Computed values

Formula	System	Functional	Remark	Result
product complex of the gas-phase protolysis Ir(EtCp)(CO)2 + HI → IrI(CO)2 + EtCpH	singlet; EtCpH: 1-ethylcyclopentadiene	ωB97X-D3(BJ)	-	separation of the hydrogen and carbon atoms between which the reaction forms a bond 1.10 Å; MBO(H–C) for the bond formed during the reaction 0.95
product complex of the gas-phase protolysis NiCp(NO) + HI → NiI(NO) + CpH	S = 0	ωB97X-D3(BJ)	spin-contaminated	separation of the hydrogen and carbon atoms between which the reaction forms a bond 1.10 Å; MBO(H–C) for the bond formed during the reaction 0.91
activated complex in the gas-phase protolytic reaction between Ga(C<sub>2</sub>H<sub>5</sub>)<sub>2</sub>(CH<sub>3</sub>O) and CH<sub>3</sub>OH that yields Ga(C<sub>2</sub>H<sub>5</sub>)(CH<sub>3</sub>O)<sub>2</sub> and C<sub>2</sub>H<sub>6</sub>	singlet-state reaction	ωB97X-D3(BJ)	-	length of the forming H–C bond 1.43 Å; Mayer bond order (MBO) of the H–C bond being formed 0.41
prereaction complex for gas-phase formation of Ta(NH<sub>2</sub>)<sub>3</sub>Cl<sub>2</sub> and CH<sub>4</sub> from Ta(CH<sub>3</sub>)(NH<sub>2</sub>)<sub>2</sub>Cl<sub>2</sub> and NH<sub>3</sub> by protonolysis	S = 0	ωB97X-D3(BJ)	-	separation of the hydrogen and carbon atoms between which the reaction forms a bond 2.74 Å; MBO(H–C) for the bond formed during the reaction 0.00
the gas-phase protolysis SiHI2CH3 + HI → SiHI3 + CH4	-	ωB97X-D3(BJ)	-	r_H–C (new bond in product 2) 1.10 Å; Mayer bond order of the second product's new hydrogen–carbon bond 1.00
the product complex of the gas-phase protolysis Rh(CH2CHCHCH2)Cp + HI → Rh(CH2CHCHCH2)I + CpH	singlet	ωB97X-D3(BJ)	-	separation of the hydrogen and carbon atoms between which the reaction forms a bond 1.10 Å; MBO(H–C) for the bond formed during the reaction 0.95
gas-phase silylation TaCp(CO)4 + SiH4 → Ta(SiH3)(CO)4 + CpH	-	ωB97X-D3(BJ)	-	r_H–C (new bond in product 2) 1.11 Å; Mayer bond order of the second product's new hydrogen–carbon bond 0.92
product complex of the gas-phase protolysis NiCp(NO) + HCl → NiCl(NO) + CpH	S = 0	ωB97X-D3(BJ)	spin-contaminated	separation of the hydrogen and carbon atoms between which the reaction forms a bond 1.10 Å; MBO(H–C) for the bond formed during the reaction 0.91
the transition state of the gas-phase protolysis SiClF(CH3)2 + HF → SiClF2CH3 + CH4	singlet path	ωB97X-D3(BJ)	-	length of the forming H–C bond 1.31 Å; Mayer bond order (MBO) of the H–C bond being formed 0.46
transition state of the gas-phase protolysis InCp + CH3SH → In(CH3S) + CpH	singlet-state reaction	ωB97X-D3(BJ)	-	length of the forming H–C bond 1.48 Å; Mayer bond order (MBO) of the H–C bond being formed 0.37
gas-phase protolysis Ni(EtCp)2 + HI → Ni(EtCp)I + EtCpH	EtCpH: 1-ethylcyclopentadiene	ωB97X-D3(BJ)	-	r_H–C (new bond in product 2) 1.11 Å; Mayer bond order of the second product's new hydrogen–carbon bond 0.92
the transition state of the gas-phase protolysis Ni(CH2CHCH2)2 + PH3 → Ni(CH2CHCH2)(PH2) + CH3CHCH2	singlet path	ωB97X-D3(BJ)	-	length of the forming H–C bond 1.53 Å; Mayer bond order (MBO) of the H–C bond being formed 0.32
intermediate of the gas-phase protolysis Pt(CH3)3Cp + HI → Pt(CH3)2CpI + CH4	S = 0, reacting bonds present: only the original Pt-C and the newly formed H-C	ωB97X-D3(BJ)	-	separation of the hydrogen and carbon atoms between which the reaction forms a bond 1.15 Å; MBO(H–C) for the bond formed during the reaction 0.72
the reactant complex of the gas-phase protolysis TiCpCl3 + N2H4 → Ti(NH2NH)Cl3 + CpH	singlet	ωB97X-D3(BJ)	-	separation of the hydrogen and carbon atoms between which the reaction forms a bond 2.83 Å; MBO(H–C) for the bond formed during the reaction 0.00